First-principles data

According to DFT (r2SCAN), W at the coincidence interface of Mo(110) with Ti-terminated TiN(111) (one solute atom per 0.98 nm², matched at 14:13 surface cells, rotated by 0.8°, TiN strained by 0.2% and -2.7%) (remark: not checked against measurements; an idealized interface, with no sites tried inside the TiN) has a surface segregation energy E_seg^surf relative to substitution in bulk Mo, solute on the TiN fracture surface (negative if bound) of 2.84 eV. At the r2SCAN-D4//ωB97X-D3(BJ) level, the reaction Al(O2CH)(g) + e⁻ → Al⁺(g) + O2CH⁻(g) + e⁻ (remark: not checked against measurements) shows a thermodynamic threshold energy at 0 K of 7.99 eV. At the DFT (r2SCAN) level, C on O's site in beta-Ga2O3 (space group C2/m) (on the O site with 3 Ga neighbours at a mean 1.87 Å, net spin 1 μB at charge +5 and 0 μB at charge +4) (remark: it has rearranged away from the named sites; the same atoms are lower as another defect; an unsure charge correction; one vibration describes it poorly; one charge would lose its carrier to a band; from an extrapolated curve; such values missed their lab check) shows a Huang–Rhys factor S for relaxation in charge state +5 from the geometry of charge state +4 of 45. At the RPBE ΔSCF on r2SCAN+rVV10 geometries level, a surface O atom (bonded to Ru, and to P of the adsorbate; 0.9 Å above the adsorbate-free surface's top heavy atom) beside reacted PCl3 (split into ClP (on O and Ru) and 2 × Cl (on Ru)) on Ru(0001) with a quarter monolayer of atomic oxygen adsorbed at hcp hollows in a (2×2) arrangement (at a coverage of 0.99/nm²) (remark: its lab check passed, but had no case like this; other products may be lower) shows an O 1s core-level binding energy (CLBE, Fermi-level reference, aligned to one measured peak) of 529.75 eV. According to DFT (r2SCAN), a missing hafnium atom (VHf) in baddeleyite-type HfO2 (total spin moment of 1 μB in the -1 charge state and 0 μB in the -2 charge state, with a metastable structure in the -1 charge state) (remark: one charge is never the lowest (negative U); from an extrapolated curve; such barriers missed their lab check, and real ones can be far lower) has a Marcus barrier for electron capture in charge state -1 of 0.81 eV. At the PBE0-D4//rev-vdW-DF2 level, crystalline Mo2(O2CCF3)4 (molecular crystal in the P-1 structure, primitive cell of 1 formula unit) (remark: the same calculation in rev-vdW-DF2 missed its lab check on differences between like compounds; melting and decomposition are ignored; this method overstates metal-organics' vapor pressures, on average over tenfold; a very soft mode may overstate the entropy and pressure) shows a log10(p_vap/Pa) at 25 °C of -1.5, a log10(p_vap/Pa) at 50 °C of 0.1, a log10(p_vap/Pa) at 100 °C of 2.7, a log10(p_vap/Pa) at 150 °C of 4.6 and a sublimation temperature T_sub at a vapour pressure of 1 mmHg of 361 K. At the r2SCAN+rVV10//PBE0-D3(BJ) level, the gas-phase reaction CH3NHCCH → CH3NCCH + H (remark: not checked against measurements) shows a reaction enthalpy ΔrH at T = 298 K of 314.2 kJ mol⁻¹. According to a collision-limit estimate on r2SCAN-D4//PBE0-D3(BJ), the gas-phase reaction AsMe2(OtBu) → AsMe2 + OtBu (remark: not checked against measurements) has a log10(k∞,max/s⁻¹) at 200 °C of -11.9, a log10(k∞,max/s⁻¹) at 300 °C of -6.5 and a log10(k∞,max/s⁻¹) at 400 °C of -2.6. According to ωB97X-D3(BJ), the transition state of the gas-phase reaction MoOF4 + Si(OCH3)(OSiH3)3 → MoO(OSi(OSiH3)3)F3 + CH3F (singlet path; second reactant: a molecular model of a methoxy group; surface modeled: silica) has a forming C–F bond length of 2.04 angstrom and a Mayer bond order between the bond-forming C and F atoms of 0.26. At the ωB97M-V//r2SCAN+rVV10 level, the etch reaction AlF3(s) + 2 Hhfac(g) → AlF(hfac)2(g) + 2 HF(g) of bulk AlF3 (space group R-3c) (remark: only r2SCAN+rVV10 has a lab check's verdict) shows a total reaction energy per atom removed of 2.17 eV. According to HSE06 on r2SCAN+rVV10 geometries, titanium-doped ZrO2 in the polar Pca2_1 phase, Ti on 18.8% of cation sites (zero pressure, single Zr26Ti6O64 SQS realization, lowest switching path found with all atoms free to move independently, 32 f.u.) (remark: not checked against measurements; the saddle is unconfirmed; may be too low) has a ferroelectric switching barrier of 8.8 meV per formula unit. At the r2SCAN+rVV10 level, a short-circuited TiN(111)/Hf0.5Zr0.5O2(001)/TiN(111) capacitor with a polar Pca2_1 film and Ti-terminated electrodes (8 cation planes thick, ordered alloy, rock-salt TiN strained to fit the film, abrupt single-domain model, polarization counted from cubic fluorite, with 1/6 O removed for each outermost cation at its top interface) (remark: not checked against measurements; a band edge is near the Fermi level in r2SCAN+rVV10, so carriers may spill into the film; such voltages were far off in lab checks, mostly with the wrong sign) shows a built-in potential Vbi (n-type Schottky barrier at the top electrode minus that at the bottom, at D = 0) of -0.13 V. At the HSE06-D3(BJ)//r2SCAN+rVV10 level, the etch step (*Si)3Si• + XeF2(g) → (*Si)3SiF + XeF(g) (the dangling bond taking F from XeF2) on Si(111) with every top Si atom bearing a single F (in-plane supercell area: 1.15 nm2) (remark: this method missed its lab check on barriers; no saddle was found; semilocal DFT tends to lower or remove radicals' barriers; the barrier from the intact adsorbed state is unknown) shows an overall barrier including desorption (largest rise from any state to a later one) of 0.14 eV. According to DFT (r2SCAN), wurtzite GaN with Sc on 4.17% of the cation sites (stress-free, one quasi-random Ga46Sc2N48 cell) has a lattice parameter a of 3.198 angstrom and a cell length c of 5.194 angstrom. At the r2SCAN+rVV10 level, a surface O atom (bonded to Si, and to Si of the adsorbate; 0.5 Å below the adsorbate-free surface's top heavy atom) beside the adsorbed product of the step O-H* + SiH3(NSi2H6) → O-SiH2(NSi2H6)* + H2 on amorphous SiO2 surface at a coverage of 4.1 OH per nm² (at a coverage of 0.69/nm²) (remark: one small patch, and a learned potential made the glass; the surface is metastable, as it has a lower form; the product may have lower forms) shows a bond distance R(O–Si) of 1.61 angstrom and a d(O–Si_ads) of 1.64 angstrom. At the CCSD(T)//PBE0-D3(BJ) level, the gas-phase reaction Zr(OEt)4 + HF → ZrF(OEt)3 + EtOH (remark: not checked against measurements) shows a reaction enthalpy ΔHr at T = 298 K of -39.4 kJ mol⁻¹. At the r2SCAN on r2SCAN+rVV10 geometries level, one NH3 molecule in SiOCN glass (H atomic fraction 11%, model stoichiometry Si40O40N18C10H14) (at one cell's bottleneck, in a ring of 8 Si, 1 C, 2 N and 5 O atoms, centred 2.03 Å from the nearest atom of the undisturbed glass, closest contact H to H 2.07 Å) (remark: not checked against measurements; the glass is a bond-switching model) shows an activation energy for permeation, from the gas phase to the top of the easiest path through the glass of 0.39 eV and an energy barrier for diffusion along the easiest path through the glass (highest point minus lowest-energy site) of 0.90 eV. According to scalar-relativistic MP2, a neutral H atom interacting with a neutral La atom in vacuum (lowest-lying state found, measured from the free-atom dissociation limit) (remark: not checked against measurements) has an interaction potential at an internuclear distance of 0.8 Å of 34.19 eV, an interaction potential at an internuclear distance of 0.9 Å of 21.18 eV, an interaction potential at an internuclear distance of 1 Å of 12.97 eV, an interaction potential at an internuclear distance of 1.1 Å of 7.679 eV, an interaction potential at an internuclear distance of 1.2 Å of 4.178 eV and an interaction potential at an internuclear distance of 1.3 Å of 1.802 eV. According to ωB97M-V//r2SCAN+rVV10, RuCp2 adsorbed on β-Si3N4(0001) with 6.0 NH2 and 6.0 NH per nm² (undissociated, 0.67 molecules/nm²) (remark: not checked against measurements) has an electronic adsorption energy ΔE_ads, exothermic negative of -0.62 eV. According to RPBE, the Σ = 33 (714) STGB (misorientation axis [11-2]) in bcc tantalum (remark: not checked against measurements; may depend on the cell's size) has a W_sep (work of separation) of 3.56 J/m^2. At the rev-vdW-DF2 level, solid C12H28GeO4 (SMILES CC(C)[O][Ge]([O]C(C)C)([O]C(C)C)[O]C(C)C) (molecular crystal, space group I41/a, 2 formula units per primitive cell) shows a density of 1.295 g cm⁻³, a lattice constant a of 8.057 Å, a lattice constant c of 24.412 Å and a lowest non-acoustic phonon frequency at the Gamma point of 18 1/cm. At the rev-vdW-DF2 on r2SCAN+rVV10 geometries level, the reaction Si-CH3 + HCl → Si-Cl + CH4 of one molecule with one Si-CH3 bond in hydrogenated amorphous silicon carbonitride (a-SiCN:H, 39 at.% H, Si36N22C28H54 cell) (attack at Si in 4-fold C coordination, breaking a typical 1.87 Å bond to C, which has 3 H and 1 Si nearest neighbors and bond angles of 111°, 111° and 112° with that bond) (remark: barely checked against measurements; the glass is a bond-switching model; probably about 0.2 eV too low, to judge by coupled cluster on molecules; a higher saddle may lie on the way) shows an energy of the activated complex relative to the free gas and the bare glass of 1.40 eV and an activation barrier ΔE‡ referenced to the molecule's most stable precursor state at the bond of 2.00 eV. According to optB88-vdW//r2SCAN+rVV10, the reaction MoO2Cl2 → MoO2Cl* + Cl* at a full inhibitor layer of benzenethiol (bound by PhSH → C6H5* + S* + ½ H2; 2.0 per nm²) on clean Mo(110) (1.54 nm² periodic slab model) (remark: not checked against measurements; other bonds change too) has a ΔE, separated reactants → adsorbed products of -3.39 eV. At the rev-vdW-DF2 on r2SCAN+rVV10 geometries level, the reaction Al-O + H2O → Al-OH + H-O of one molecule with one Al-O bond in amorphous Zr2Al2O7 (at one 1.82 Å bond picked as typical, with the attacked Al bonded to 5 O, and the leaving O to 1 Al and 2 Zr at angles of 108° and 136° to the bond) (remark: barely checked against measurements; a learned potential made the glass; other bonds change too; probably about 0.2 eV too low, to judge by coupled cluster on molecules; the search is unsure in glasses with a metal; the attacked bond doesn't fully break; a higher saddle may lie on the way) shows an energy of the activated complex relative to the free gas and the bare glass of 1.47 eV. According to DFT (r2SCAN), a Si dangling bond back-bonded to three C atoms near the interface of SiO2 on the polar faces of 4H-SiC (model 2) (0.7 Å into the 4H-SiC from interface 1, the Si face, (0001), of 4H-SiC against SiO2, total charge 0, reaction: Si• + H2 → Si-H + H) (remark: one path at one site in one model; the same calculation in HSE06 missed its lab check) has an energy change from the isolated neutral dangling bond and gaseous H2 to the initial state of 0.49 eV, a relative energy of the transition state (zero: separated neutral dangling bond and H2 gas molecule) of 1.06 eV and a ΔE of reaction, isolated reactants to isolated products of 0.90 eV. At the rev-vdW-DF2 level, As substituting for one Co atom at a depth of 0.7 Å in Si-terminated CoSi2(111) (As shifts off the site during geometry optimization) (remark: this method missed its lab check on pure metals; the thin clean slab is slightly more stable with its upper planes slid) shows an As_Co defect formation energy with chemical potentials from gas-phase AsH3 minus 3/2 H2 for As and the ferromagnetic elemental solid for Co of 0.19 eV and an E_segr from a like site at 3.8 Å depth to this site (negative if exothermic) of -1.27 eV. According to rev-vdW-DF2//r2SCAN+rVV10, the reaction HfH* + F* + H2(g) → HfH2* + HF(g) at a top Hf atom (originally bonded to already come out onto the surface, 6.3 Å from its site, and has 6 F) on fluorinated monoclinic HfO2(-111), with 18.3 F per nm² (in a rebuilt form of the surface, 1.31 nm² cell) (remark: not checked against measurements; the surface has many rebuilt forms, and lower ones may exist; the surface is metastable, as it has a lower form) has a ligand uptake energy (negative = exothermic) of 1.96 eV. At the rev-vdW-DF2//PBE0-D3(BJ) level, the gas-phase reaction SiI3N(C(CH3)(NCH(CH3)2))(CH(CH3)2) → CH3CH(CH3)NC(CH3)NC(CH3)CH3 + SiHI3 (remark: the same calculation in ωB97M-V missed its lab check on main-group barriers) shows an activation enthalpy of an individual reaction step at 298 K of 172.6 kJ mol⁻¹. According to ωB97M-V//ωB97X-D3(BJ), the gas-phase dissociation GaH2(NiPr2)⁺ → GaH(NiPr2)⁺ + H (remark: not checked against measurements) has a dissociation energy (T = 0 K) of 1.89 eV. According to DFT (r2SCAN), Si substituting for Mo at the coincidence interface of tetragonal MoSi2(110) with β-Si3N4(0001) (most favourable site, a single antisite atom per 0.53 nm², 3:1 in-plane cell ratio, misoriented by 29.9°, Si3N4 strained 3.1%/2.8%) (remark: an idealized interface, with no sites tried inside the Si3N4; the two sides sheared, so it depends on the coverage) has a nearest-neighbour Si-Si distance of the antisite atom of 2.42 angstrom, a shortest Si-Mo interatomic distance around the antisite of 2.93 angstrom, a shortest Si-N interatomic distance around the antisite of 3.23 angstrom, a Si-antisite Bader charge of -0.14 e and a Voronoi cell volume of the Si antisite atom of 15.8 Å³. According to LAK on r2SCAN geometries, a Zn atom (neighbours O at 1.86, 1.92 and 1.97 Å; nearest metal Zn at 2.84 Å; 1.97 Å from the defect) at an O vacancy (charge +1; the missing O was bonded to 1 Ga and 3 Zn; nearest metals Zn at 1.9 Å, Zn at 2.0 Å, Zn at 2.1 Å, Ga at 2.1 Å and Ga at 3.2 Å) in amorphous ternary oxide containing gallium and zinc in a mole ratio of 1 to 1 (remark: not checked against measurements; a learned potential made the glass; the isotropic part lacks core polarization; this form is never the stable one in HSE06) has an a_iso(⁶⁷Zn) of 31.5 MHz, a principal ⁶⁷Zn HFCC (smallest in magnitude) of 25.8 MHz, a ⁶⁷Zn hyperfine principal value (intermediate in magnitude) of 28.9 MHz and a largest-magnitude principal value of the ⁶⁷Zn hyperfine tensor of 39.9 MHz. At the DFT (r2SCAN) level, Sn_i in amorphous Si3N4 (charge state +2, averaged over the lowest-energy site in each cell) (remark: a learned potential made the glass; the guest binds to a flaw of the glass in some cells) shows a QTAIM charge of Sn of 1.27 e and a total magnetisation of 0 μB.